Calculations on ABC-type thermal ALD of Ru on Ru(0001) (A = Ru(cod)(CO)3, B = O3, C = H2) (doses: 10 Pa for 2 s then 100 Pa for 10 s then 100 Pa for 10 s, with 5 s purges, cod: 1,5-cyclooctadiene) with a mean-field microkinetic model on r²SCAN+rVV10//rev-vdW-DF2 (worse than guessing on published processes) (remark: this model missed its lab check; the model has no sink for the precursor's carbon, so any that stays limits growth; no growth of Ru, with solid RuO2 favoured; that may be false, as this functional puts deposition too far uphill) yield a net growth per cycle (GPC) of Ru at 100 °C of 0.00 atoms/nm².
Calculations on 6 ML MoSe2 with layer sequence (AbA)(BcB)(CaC)(AbA)(BcB)(CaC) (stacking sequence read from the bottom up, capital letters denote anions) with rev-vdW-DF2 (remark: not checked against measurements) yield an interplanar spacing across the van der Waals gap between layers 1 and 2 from the bottom of 3.153 angstrom, an interplanar spacing across the van der Waals gap between layers 2 and 3 from the bottom of 3.155 angstrom, an interplanar spacing across the van der Waals gap between layers 3 and 4 from the bottom of 3.156 angstrom, an interplanar spacing across the van der Waals gap between layers 4 and 5 from the bottom of 3.155 angstrom and an interplanar spacing across the van der Waals gap between layers 5 and 6 from the bottom of 3.154 angstrom.
Calculations on the etch step *AlBr + *Br → AlBr2(g) (the Al is an adatom, and takes Br from the terrace) on RuAl(110) surface carrying 4.0 Br atoms per nm² on its terrace (periodic surface cell, 1.00 nm² in area) with r²SCAN+rVV10 (remark: not checked against measurements; other bonds change too; r2SCAN+rVV10's magnetism here may be an artefact; the open-shell product is less sure) yield a ΔE_rxn including desorption of the products of 4.39 eV, a desorption energy of the gaseous reaction product of 4.28 eV and a ΔE_des of the volatile product from its most stable adsorbed configuration located of 3.94 eV.
Calculations on a substitutional Nb impurity in diamond cubic silicon (charge state +1, off-center Nb, free-carrier scattering neglected, defect concentration 1×10²⁰ cm⁻³) with HSE06 (partly with r²SCAN force constants) + T-matrix and Boltzmann transport (remark: the same calculation in r2SCAN missed its lab check on dopants that give free carriers; from a small supercell, whose images affect the defect strongly) yield an average phonon-defect scattering rate at 1 THz due to force-constant changes only of 0.18 ns⁻¹, an average phonon-defect scattering rate at 1.5 THz due to force-constant changes only of 1.0 ns⁻¹, an average phonon-defect scattering rate at 2 THz due to force-constant changes only of 3.7 ns⁻¹, an average phonon-defect scattering rate at 3 THz due to force-constant changes only of 43 ns⁻¹, an average phonon-defect scattering rate at 4 THz due to force-constant changes only of 130 ns⁻¹ and an average phonon-defect scattering rate at 6 THz due to force-constant changes only of 120 ns⁻¹.
With ωB97M-V//PBE0-D3(BJ), we obtain for the gas-phase reaction Ir(MeCp)(chd) → Ir(chd) + MeCp (chd: 1,3-cyclohexadiene) (remark: not checked against measurements) a heat of reaction, ΔH, at 298 K of 528.4 kJ mol⁻¹.
Calculations on the gas-phase dissociation SnH2Et2 → SnHEt2 + H with B2GP-PLYP-D3(BJ)//ωB97X-D3(BJ) (remark: not checked against measurements) yield a bond cleavage energy at 0 K of 3.14 eV.
Calculations on an O atom (bonded to 1 Ga and 2 Zn; 2.70 Å from the defect) at an O vacancy (charge +2; the missing O was bonded to 1 In, 1 Ga and 1 Zn; nearest metals Zn at 2.0 Å, In at 2.3 Å, Ga at 2.5 Å, Zn at 3.1 Å and In at 3.3 Å) in a-InGaZnO4 model prepared by cooling at 270 K/ps with LAK on r²SCAN geometries (remark: such values missed their lab check; a learned potential made the glass) yield a ¹⁷O QCC (C_Q) of 5.34 MHz.
Calculations on BNaPt3 (P6/mmm) (relaxed using the r2SCAN functional) with r²SCAN+SOC + Boltzmann transport with a constant mean free path (remark: not checked against measurements) yield a Δρ⊥/ρ0 (orbital, averaged over three axes, Bλ = 100 T·nm) of 1.3 %, a Δρ⊥/ρ0 (orbital, averaged over three axes, Bλ = 1000 T·nm) of 44 %, an orbital Δρ/ρ (B ∥ I, three-axis average, Bℓ = 100 T nm) of 0.22 % and an orbital Δρ/ρ (B ∥ I, three-axis average, Bℓ = 1000 T nm) of 5.1 %.
Calculations on MoCl5 adsorbed on (0001) surface of β-Si3N4 with 6.0 OH and 6.0 NH groups per square nanometre (1.50 nm² of surface per supercell) with r²SCAN+rVV10 (remark: includes a surface proton's move; the slab has a lower form) yield a difference in cell dipole moment, after minus before adsorption (positive if its positive end points outward) of 0.03 e Å, a zero-point energy (ZPE) contribution to the adsorption energy of 0.02 eV and a ΔS_ads^harm at 250 °C, 1 bar of -191 J/(mol K).
Calculations on the reaction In-O + H2O → In-OH + H-O of one molecule with one In-O bond in amorphous phase of In2O3 (for a single typical 2.19 Å bond, target In 6-fold coordinated by O, leaving O 4-fold by In at 98°, 106° and 108° to the bond) with r²SCAN+rVV10 (remark: a learned potential made the glass; the molecule falls apart with no barrier; the attacked bond doesn't fully break) yield a calculated supercell band gap at Γ in the product state of 1.11 eV.
With scalar-relativistic PBE0, we obtain for an isolated neutral Cd–Cd atom pair (lowest-energy state found, zero impact parameter, as a function of c.m. collision energy) (remark: not checked against measurements) a distance of closest approach at 1 eV of 2.397 angstrom, a distance of closest approach at 3 eV of 2.113 angstrom, a distance of closest approach at 10 eV of 1.801 angstrom, a distance of closest approach at 30 eV of 1.527 angstrom, a distance of closest approach at 100 eV of 1.236 angstrom and a distance of closest approach at 300 eV of 0.970 angstrom.
With one-shot HSE06 on r²SCAN+rVV10 orbitals and geometries, we obtain for an M-phase (P21/c) Hf0.5Zr0.5O2 (-101) film with 10 layers of metal ions and vacuum on both sides (Hf and Zr ordered on alternating planes, unpassivated) (remark: not checked against measurements; the k-mesh can miss a band edge) an average ionization potential of the two surfaces of 7.64 eV, an EA (average of both surfaces) of 2.05 eV and a calculated E_gap (counting any surface states) of 5.59 eV.
With r²SCAN on r²SCAN+rVV10 geometries, we obtain for an Al atom (in CH3AlCl; bonded to C and Cl, and to O of the surface) of reacted AlMe2Cl (split into CH3AlCl (on O) and CH3 (on Si)) on dehydrated a-SiO2 surface carrying free OH groups (1.4 per nm²) alongside strained, exposed Si atoms (areal coverage of 0.69 per square nanometer) (remark: one small patch, and a learned potential made the glass; the surface is metastable, as it has a lower form; other products may be lower) a Bader charge on Al in the ground state of 2.34 e, a q_Bader(Al) with the core hole (hole charge included) of 2.51 e and an extra electrons in the adsorbate's Bader volumes with the core hole relative to the ground state (overestimate of charge transfer) of 0.24.
Calculations on gaseous V(NH2)2⁻ (quintet, anion of: diamidovanadium) with ωB97M-V//ωB97X-D3(BJ) (remark: the triplet is spin-contaminated, so the true gap may differ much; a ground state's spin is unsure; the ion may have a lower form) yield a triplet–quintet electronic energy gap, E(triplet) − E(quintet) of -0.06 eV.
Calculations on a substitutional Na impurity at the Ga site in α-gallium nitride (charge +1, spin 3/2, about C3v symmetry, nucleus: Ga with 4 N at 1.94 to 2.01 Å, 4.95 Å from the atom with the most spin) with DD-PBE0 on HSE06 geometries yield a CQ(⁶⁹Ga) of 14.5 MHz and a spin density integrated over the atom's Voronoi cell of 0.000 electrons.
Calculations on HI on Mo(110) with r²SCAN+rVV10//rev-vdW-DF2 (remark: the same calculation in rev-vdW-DF2 missed its lab check; some starts fell apart, so it may be short-lived) yield a binding energy to the surface (negative if bound) of -1.01 eV.
Calculations on gaseous RuO2 with ωB97M(2)//PBE0-D3(BJ) yield a singlet → triplet spin-state energy ΔE of 51.3 kJ mol⁻¹.
With r²SCAN-D4/SMD//B3LYP-D4 with no outer waters, we obtain for the aqueous conversion of [Ga(C2H5O7P2)(OH)(H2O)2]⁻ (trigonal bipyramidal, singlet, ligand bound by 2 phosphoryl O, protonated at alcohol O and phosphoryl O) to [Ga(C2H6O7P2)(OH)2(H2O)]⁻ (trigonal bipyramidal, singlet, ligand bound by 2 phosphoryl O, protonated at alcohol O and phosphoryl O ×2) (balanced by liquid water; ligand, in any protonation state: 1-hydroxyethane-1,1-diphosphonate) (remark: not checked against measurements) a standard Gibbs energy change (ΔG°, 25 °C) of 6.7 kJ mol⁻¹.
With r2SCAN, we obtain for H on an interstitial site at the (101) twin boundary in C54-structured TiSi2 (0.80 nm² of boundary area per solute atom, cell axes in order of increasing length a, b, c) (remark: not checked against measurements) a segregation energy at the most stable site, relative to an interstitial site in bulk TiSi2 (negative = favourable) of 0.10 eV.
Calculations on cleavage of the AsCl2–Cl bond in gas-phase AsCl3 with CCSD(T)//ωB97X-D3(BJ) (remark: not checked against measurements) yield a bond cleavage energy at 0 K of 3.12 eV.
Calculations on the reaction SiH2(g) + H* → SiH3* (insertion in a surface bond) at a surface Si atom on 4H-SiC(0001) covered with H (slab model with a 0.98 nm² lateral cell) with HSE06-D3(BJ)//r²SCAN+rVV10 (remark: not checked against measurements; a structure isn't fully relaxed) yield a reaction energy from separated reactants to product of -1.10 eV.
Calculations on gaseous GeMe(OH)2 (name: dihydroxo(methyl)germanium) with binary-encounter-Bethe (BEB) theory on Hartree-Fock orbitals with an ωB97M-V threshold (remark: not checked against measurements) yield a Maxwellian electron-impact ionization rate coefficient at Te = 2 eV of 2.8e-16 m³/s, a Maxwellian electron-impact ionization rate coefficient at Te = 3 eV of 1.8e-15 m³/s, a Maxwellian electron-impact ionization rate coefficient at Te = 5 eV of 1.1e-14 m³/s and a Maxwellian electron-impact ionization rate coefficient at Te = 10 eV of 6e-14 m³/s.
Calculations on a substitutional As impurity at the O site in monoclinic gallium oxide (O site, CN = 3 (Ga), d_avg = 1.87 Å, M = 0 μB (q = +1), 1 μB (q = 0), metastable at q = 0) with HISS (remark: one charge is never the lowest (negative U); the host also self-traps holes; from an extrapolated curve; such barriers missed their lab check, and real ones can be far lower) yield a Marcus barrier height for hole trapping at the defect with charge 0 of 0.75 eV.
With B2GP-PLYP-D3(BJ)//ωB97X-D3(BJ), we obtain for the gas-phase dissociative ionization e⁻ + SnF4(OMe2) → SnF3(OMe2)⁺ + F + 2 e⁻ (remark: not checked against measurements) a thermochemical onset at 0 K of 12.41 eV.
Calculations on CH3N(CH)CH2(ads) → CH3N(CH)CH(ads) + H(ads) on the Ir(111) surface with harmonic transition-state theory on optB88-vdW//rev-vdW-DF2 (remark: the same calculation in rev-vdW-DF2 missed its lab check on barriers) yield a log10 kf(200 °C) in s⁻¹ of 8.7, a log10 kf(300 °C) in s⁻¹ of 9.7, a log10 kf(400 °C) in s⁻¹ of 10.3 and a log10(k_rev/s⁻¹) at 300 °C, per site at unit coverages of 6.5.
Calculations on a substitutional Sb impurity at the Al site in sapphire (alumina) (charge -1, spin 1/2, about C3 symmetry, nucleus: Al with 6 O at 1.88 to 2.00 Å, 3.17 Å from the atom with the most spin) with PBEsol on HSE06 geometries yield a quadrupole coupling constant CQ(²⁷Al) of 2.33 MHz and a spin density integrated over the atom's Voronoi cell of 0.028 electrons.
Calculations on the short-circuited Ag/KNbO3/Ag heterostructure (tetragonal P4mm film, all layers (001)-oriented) (17 cation planes thick, ending in NbO2, fcc Ag strained to fit the film, abrupt single-domain model, polarity named as it started) with RPBE on r²SCAN+rVV10 geometries (remark: not checked against measurements; the film lost most of its polarization as it relaxed; sensitive to the k-mesh; carriers spilled into the film in r2SCAN+rVV10, so barriers and fields reflect a pinned band edge, not the interface; rough, as the potential in the film isn't linear) yield an out-of-plane electric field E_film (negative if opposed to the polarization P) of 0.1 MV/cm.
With PBE0-D3(BJ)//ωB97X-D3(BJ), we obtain for the gas-phase dissociative ionization e⁻ + BF3(NCMe) → BF2(NCMe)⁺ + F + 2 e⁻ (NCMe: acetonitrile) (remark: not checked against measurements) a thermochemical onset at 0 K of 12.13 eV.
With LAK + Boltzmann transport with a constant mean free path, we obtain for GeRhSc (P-62m) (relaxed using the r2SCAN functional) (remark: the same calculation in r2SCAN missed its lab check; the mean Hall coefficient's sign depends on the scattering that is assumed; so anisotropic that a polycrystal's value can lie far from the mean) an ordinary Hall effect (OHE) coefficient in a weak a-axis magnetic field at 295 K (negative for electrons) of 8.78 ×10⁻¹⁰ m³/C, an ordinary Hall coefficient R0 in the low-field limit (T = 295 K, H ∥ c, negative for electrons) of -37.0 ×10⁻¹⁰ m³/C and a direction-averaged ordinary low-field Hall coefficient RH at 295 K (negative for electrons) of -6.46 ×10⁻¹⁰ m³/C.
Calculations on a substitutional fluorine impurity (F_O) in an amorphous oxide of Ga and Zn in the atomic ratio 2:1 (O site, first coordination shell in the undefected structure: 2 Ga (1.83, 1.94 Å) + 1 Zn (2.09 Å)) with HSE06 (relaxed in HSE06) (remark: a learned potential made the glass; not checked against measurements; one site in one model) yield an O vacancy filling energy relative to ½F2 (q = 0 empty, q = +1 filled, EF at the CBM, negative if exothermic) of -3.94 eV and an O vacancy filling energy relative to ½F2 (q = +2 empty, q = +1 filled, EF at the CBM, negative if exothermic) of -5.37 eV.
With HSE06, we obtain for an N vacancy near the interface of Si2N2O on Si(001) (4.6 Å into the amorphous Si2N2O from interface 2, at a site bonded to 3 Si) (remark: one site in one model; this method missed its lab check) an effective correlation energy U (negative for negative-U behavior), charge state 0 of -1.08 eV.
With rev-vdW-DF2//r²SCAN+rVV10, we obtain for an inhibitor layer of (tert-butyl)(dimethylamino)dimethylsilane (bound by SiMe2(tBu)(NMe2) + H* → SiC6H15* + C2H7N) on amorphous HfO2 with 6.7 OH per nm² (1.19 nm² cell) (remark: r2SCAN+rVV10 missed its lab check on layers' densities and losses; one patch of a glass that a learned potential made; this layer may not form) a reaction energy per newly adsorbed molecule as the surface density rises from 0 to 0.8 molecules/nm² of -0.94 eV, a reaction energy per newly adsorbed molecule as the surface density rises from 0.8 to 1.7 molecules/nm² of -1.07 eV and a reaction energy per newly adsorbed molecule as the surface density rises from 1.7 to 2.5 molecules/nm² of 0.27 eV.